θ-alumina (C2/m), V(Al)-V(O) complex, charge -2, spin 1/2, on the Al site with 4 O at a mean 1.77 Å and the O site with 3 Al at a mean 1.83 Å, about Cs symmetry, nucleus: Al with 4 O at 1.75 to 1.81 Å, 3.29 Å from the atom with the most spin; DD-PBE0 on HSE06 geometries; ²⁷Al C_Q: 6.28 MHz; atomic spin population (Voronoi partitioning): 0.008 electrons